Simulation summary

Compound & Space group & Case & Method & Remark & Core-level Ga 2p binding-energy shift (relative to the perfect crystal) [eV] & Initial-state part of the Ga 2p shift (relative to the perfect crystal) [eV] & Final-state (screening) part of the Ga 2p shift (relative to the perfect crystal) [eV] \\
\hline
IGZO & P2/m & substitutional Sb impurity at the Ga site (Sb$_{Ga}$), Ga and Zn ordered in rows, charge +2, atom: Ga with 4 O at 1.86 to 1.95 Å, 3.2 Å from the defect & r2SCAN ΔSCF & such values missed their lab check, which had only other elements & 1.04 & 1.06 & -0.02 \\